Task: estimate the r2SCAN result for cubic Sc4CoZn in F-43m, No. 216.
Answer: average Bader volume of Sc 14.5 Å³, average Bader volume of Co 29.1 Å³ and average Bader volume of Zn 26.4 Å³

Q: What does r2SCAN give for tetragonal CaNi2Si2 in P4/nmm, No. 129?
A: The average Bader volume of Ca is 12.3 Å³, the average Bader volume of Ni is 15.3 Å³ and the average Bader volume of Si is 15.9 Å³.